Calculated properties

hybrid DFT (HSE06) gives the F–vacancy complex (FC–VSi) in 4H-silicon carbide (4H polytype, charge +2, spin 3/2, on the hexagonal site of Si and the quasi-cubic site of C, about Cs symmetry, nucleus: C with 3 Si at 1.84 to 1.85 Å, with the most spin, mean of 3 alike) (remark: a state with opposed spins is lower; not HSE06's ground state) an isotropic ¹³C hyperfine coupling constant of 34.6 MHz, a dipolar ¹³C hyperfine coupling constant T (A∥ = a_iso + 2T) of 21.4 MHz, a Voronoi spin population of the atom of 0.770 electrons, a s-orbital spin population in the atom's PAW sphere of 0.027 electrons and a site-projected net spin of p character (PAW sphere) of 0.364 electrons. PBEsol on HSE06 geometries predicts that the C–H complex (C_i–H_i) in cubic diamond (carbon) (charge 0, spin 1/2, about Cs symmetry, nucleus: C with 1 H at 1.01 Å and 3 C at 1.32 to 1.44 Å, part of the defect, 1.32 Å from the atom with the most spin) has an isotropic ¹³C hyperfine coupling constant of -20.0 MHz, a dipolar ¹³C hyperfine coupling constant T (A∥ = a_iso + 2T) of -2.51 MHz and a Voronoi spin population of the atom of 0.009 electrons.